First-principles data

Task: estimate the r2SCAN+SOC result for Sc3Zn2Ga (P-3m1).
Answer: D(E) averaged from about 0.4 eV below to about 0.4 eV above E_F 0.633 states/eV per atom

Q: What does r2SCAN-L give for cubic Ra₂ScSbO₆ (No. 225)?
A: The CBM effective mass is 0.61 m_0.

Q: What does r2SCAN give for trigonal MgCdZn₂Te₄(11-20) (No. 156) (4.4 Å film)?
A: The ionisation energy is 5.96 eV.

Task: estimate the r2SCAN result for rhodium replacing cobalt (Rh_{Co}) (14-fold site) in tetragonal Fe₂CoPd (No. 123) (8.33% Rh).
Answer: D(E) averaged from about 0.4 eV below to about 0.4 eV above E_F 0.581 states/eV per atom, spin polarization around the Fermi energy -57.73 %, total magnetization of the cell 97.67 μ_B and maximum atom-resolved spin moment 3.222 μ_B